Compound, System, Functional, Remark, Result
isolated neutral Nb–Xe diatomic system, "lowest-energy state found, with respect to the isolated atoms", scalar-relativistic r2SCAN, not checked against measurements, potential energy of interaction with the atoms 0.8 Å apart 642.2 eV; potential energy of interaction with the atoms 0.9 Å apart 412.8 eV; potential energy of interaction with the atoms 1 Å apart 275.7 eV; potential energy of interaction with the atoms 1.1 Å apart 187.6 eV; potential energy of interaction with the atoms 1.2 Å apart 129.3 eV; potential energy of interaction with the atoms 1.3 Å apart 90.05 eV
an isolated pair of neutral S and Br atoms, "lowest electronic state found, relative to the separate atoms", scalar-relativistic MP2, not checked against measurements, potential energy of interaction with the atoms 1.5 Å apart 8.282 eV; potential energy of interaction with the atoms 1.6 Å apart 3.651 eV; potential energy of interaction with the atoms 1.8 Å apart -0.947 eV; potential energy of interaction with the atoms 2 Å apart -2.365 eV
isolated neutral B–V diatomic system, "lowest-energy state found, with respect to the isolated atoms", scalar-relativistic Hartree-Fock, not checked against measurements, potential energy of interaction with the atoms 0.8 Å apart 57.55 eV; potential energy of interaction with the atoms 0.9 Å apart 34.55 eV; potential energy of interaction with the atoms 1 Å apart 21.42 eV; potential energy of interaction with the atoms 1.1 Å apart 13.69 eV; potential energy of interaction with the atoms 1.2 Å apart 9.191 eV; potential energy of interaction with the atoms 1.3 Å apart 6.398 eV
isolated neutral Cd–Ba diatomic system, "lowest-energy state found, with respect to the isolated atoms", scalar-relativistic MP2, not checked against measurements, potential energy of interaction with the atoms 3 Å apart 0.600 eV
isolated neutral Ni–Ag diatomic system, "lowest-energy state found, with respect to the isolated atoms", scalar-relativistic LDA, not checked against measurements, potential energy of interaction with the atoms 0.3 Å apart 8300.7 eV; potential energy of interaction with the atoms 0.35 Å apart 5577.1 eV; potential energy of interaction with the atoms 0.4 Å apart 3868.3 eV; potential energy of interaction with the atoms 0.45 Å apart 2779.6 eV; potential energy of interaction with the atoms 0.5 Å apart 2025.9 eV; potential energy of interaction with the atoms 0.6 Å apart 1055.8 eV
isolated neutral C–N diatomic system, "lowest-energy state found, with respect to the isolated atoms", scalar-relativistic Hartree-Fock, not checked against measurements, potential energy of interaction with the atoms 0.6 Å apart 70.89 eV; potential energy of interaction with the atoms 0.7 Å apart 33.25 eV; potential energy of interaction with the atoms 0.8 Å apart 12.88 eV; potential energy of interaction with the atoms 0.9 Å apart 2.516 eV; potential energy of interaction with the atoms 1 Å apart -2.201 eV
isolated neutral Cr–Zr diatomic system, "lowest-energy state found, with respect to the isolated atoms", scalar-relativistic MP2, "not checked against measurements; less sure, as one determinant describes the pair poorly; far from CCSD(T), as second order isn't enough", potential energy of interaction with the atoms 1.6 Å apart -7.087 eV
an isolated pair of neutral Xe and Ir atoms, "lowest electronic state found, relative to the separate atoms", scalar-relativistic PBE0, not checked against measurements, potential energy of interaction with the atoms 0.4 Å apart 8799.3 eV; potential energy of interaction with the atoms 0.45 Å apart 6124.5 eV; potential energy of interaction with the atoms 0.5 Å apart 4418.0 eV; potential energy of interaction with the atoms 0.6 Å apart 2464.5 eV; potential energy of interaction with the atoms 0.7 Å apart 1424.6 eV; potential energy of interaction with the atoms 0.8 Å apart 850.2 eV
an isolated pair of neutral Sr and Bi atoms, "lowest electronic state found, relative to the separate atoms", scalar-relativistic r2SCAN, not checked against measurements, potential energy of interaction with the atoms 0.35 Å apart 10674.1 eV; potential energy of interaction with the atoms 0.4 Å apart 7368.2 eV; potential energy of interaction with the atoms 0.45 Å apart 5172.9 eV; potential energy of interaction with the atoms 0.5 Å apart 3704.9 eV; potential energy of interaction with the atoms 0.6 Å apart 2046.8 eV; potential energy of interaction with the atoms 0.7 Å apart 1211.9 eV
an isolated pair of neutral Cu and Mo atoms, "lowest electronic state found, relative to the separate atoms", scalar-relativistic r2SCAN, not checked against measurements, potential energy of interaction with the atoms 1.3 Å apart 29.32 eV; potential energy of interaction with the atoms 1.4 Å apart 18.28 eV; potential energy of interaction with the atoms 1.5 Å apart 11.16 eV; potential energy of interaction with the atoms 1.6 Å apart 6.549 eV; potential energy of interaction with the atoms 1.8 Å apart 1.558 eV; potential energy of interaction with the atoms 2 Å apart -0.567 eV
isolated neutral Cl–Hf diatomic system, "lowest-energy state found, with respect to the isolated atoms", scalar-relativistic LDA, not checked against measurements, potential energy of interaction with the atoms 0.7 Å apart 528.4 eV; potential energy of interaction with the atoms 0.8 Å apart 323.3 eV; potential energy of interaction with the atoms 0.9 Å apart 200.1 eV
isolated neutral Si–Ta diatomic system, "lowest-energy state found, with respect to the isolated atoms", scalar-relativistic LDA, not checked against measurements, potential energy of interaction with the atoms 0.6 Å apart 785.9 eV; potential energy of interaction with the atoms 0.7 Å apart 460.0 eV; potential energy of interaction with the atoms 0.8 Å apart 285.5 eV
an isolated pair of neutral H and Mo atoms, "lowest electronic state found, relative to the separate atoms", scalar-relativistic Hartree-Fock, not checked against measurements, potential energy of interaction with the atoms 1.2 Å apart 2.547 eV; potential energy of interaction with the atoms 1.3 Å apart 0.954 eV; potential energy of interaction with the atoms 1.4 Å apart -0.074 eV
an isolated pair of neutral K and Rh atoms, "lowest electronic state found, relative to the separate atoms", scalar-relativistic ωB97M-V, not checked against measurements, potential energy of interaction with the atoms 0.25 Å apart 9007.4 eV; potential energy of interaction with the atoms 0.3 Å apart 5999.2 eV; potential energy of interaction with the atoms 0.35 Å apart 4105.3 eV; potential energy of interaction with the atoms 0.4 Å apart 2853.6 eV; potential energy of interaction with the atoms 0.45 Å apart 2051.3 eV; potential energy of interaction with the atoms 0.5 Å apart 1513.9 eV
isolated neutral K–Ni diatomic system, "lowest-energy state found, with respect to the isolated atoms", scalar-relativistic r2SCAN, not checked against measurements, potential energy of interaction with the atoms 0.5 Å apart 1012.7 eV; potential energy of interaction with the atoms 0.6 Å apart 539.0 eV; potential energy of interaction with the atoms 0.7 Å apart 293.2 eV; potential energy of interaction with the atoms 0.8 Å apart 168.5 eV; potential energy of interaction with the atoms 0.9 Å apart 101.8 eV; potential energy of interaction with the atoms 1 Å apart 63.23 eV
isolated neutral Kr–Pb diatomic system, "lowest-energy state found, with respect to the isolated atoms", scalar-relativistic ωB97M-V, "not checked against measurements; lacks spin-orbit coupling, which matters here", potential energy of interaction with the atoms 1.8 Å apart 13.55 eV; potential energy of interaction with the atoms 2 Å apart 6.651 eV; potential energy of interaction with the atoms 2.2 Å apart 3.193 eV; potential energy of interaction with the atoms 2.4 Å apart 1.460 eV; potential energy of interaction with the atoms 2.6 Å apart 0.605 eV; potential energy of interaction with the atoms 2.8 Å apart 0.198 eV